First-principles data

formula  space group  system  theory  remark  result  lab value
C2Si  P3m1  -  DFT (LDA)  doubtful: it includes the strain energy of another functional's geometry  ΔEf 0.3 eV per atom  -
Ga3Al2NP4  R3m  -  SevenNet-0 (machine-learned potential)  -  c44 31.12 GPa; Voigt-Reuss-Hill Poisson ratio ν_VRH 0.335; empirical-model Hv 4.729 GPa  -
orthorhombic Sb2Se3  Pnma  freestanding sheet, 2 layers  PBEsol+D3  -  calculated Eg^dir 0.862 eV  bulk Sb2Se3 (orthorhombic, Pnma): smallest direct gap 1.17 eV (298 K)
Al2InGa3Sb6  P31m  Pb substituting for Ga, 1 in 9  AM05  doubtful: it includes the strain energy of another functional's geometry  substitution energy E_sub 0.9 eV  -
WGeSi  I4mm  -  PW91  -  electronic density of states near the Fermi level (within about 0.4 eV) 0.208 states/eV per atom  -
D019 Ti3In  -  (0001) surface, 4.7 Å film  DFT-PBEsol  -  mean NN distance 2.703 Å; separation of the film's two opposite outermost atomic planes 2.949 Å; minimum interatomic distance 2.629 Å  -
rhombohedral graphite (C)  R-3m  neutral carbon vacancy (VC), under -0.75% of biaxial strain in the (0001) plane, 32-atom cell, from the pure elements  MACE-MPA-0 (machine-learned potential)  doubtful: it includes the strain energy of another functional's geometry  defect formation enthalpy ΔHf 7.0 eV  C (graphite, P63/mmc): vacancy formation energy 7 eV
MgZn3O4  P3m1  yttrium on the magnesium site (YMg), 1 in 4  DFT-r2SCAN  -  substitution energy E_sub -0.3 eV  -
Pt2Te3  C2/m  neutral tellurium antisite on the platinum site (TePt) (next to 3 Pt and 3 Te), 30-atom cell  SCAN  -  electronic density of states near the Fermi level (within about 0.4 eV) 0.372 states/eV per atom  -
CuPt  P4/mmm  -  DFT-PBE  -  calculated energy band gap 0.0 eV  -
CdBiO2Cl  P21/m  freestanding sheet, 1 layer  PBE+D3(BJ)  -  conduction band minimum below the vacuum level 3.7 eV  -
MgO  -  neutral lithium interstitial (Li_i), 54-atom cell, O-rich  PBEsol+D3(BJ)  doubtful: it includes the strain energy of another functional's geometry  defect formation enthalpy ΔHf 5.4 eV  -